{"formula": "amorphous SiO2 with 4.1 OH per nm²", "case": "reaction O-H* + HfCl4 → O-HfCl3* + HCl at a full inhibitor layer of trimethoxy(phenyl)silane (bound by SiPh(OMe)3 + H* → SiC8H11O2* + CH4O; 2.1 per nm²), less one molecule per cell,, 1.45 nm² cell", "xc": "r2SCAN+rVV10", "remark": "one patch of a glass that a learned potential made; the reference layer relaxed to a lower form; the slab has a lower form", "H–Cl distance of the forming or breaking bond in the activated complex [Å]": 1.39, "Hf–O distance of the forming or breaking bond in the activated complex [Å]": 2.06, "O–H distance of the forming or breaking bond in the activated complex [Å]": 1.49, "Hf–Cl distance of the forming or breaking bond in the activated complex [Å]": 2.83}